At the r2SCAN+rVV10 level, C14H10FNOS in P-1 shows a mean Bader basin volume (C) of 9.8 Å³, a mean Bader basin volume (H) of 6.5 Å³, a mean Bader basin volume (O) of 14.3 Å³, a mean Bader basin volume (N) of 16.5 Å³, a mean Bader basin volume (S) of 22.2 Å³ and a mean Bader basin volume (F) of 17.2 Å³.
At the r2SCAN+rVV10 shifted to the HSE06 gap level, LaZnInSe3 in Cmcm shows a calculated onset above band gap of 0.11 eV, an onset of direct absorption at 10 per μm of 3.17 eV, a direct absorption at 589 nm of 0.00 per μm and an efficiency of an ideal solar cell 0.5 μm thick by direct absorption of 17.3 %.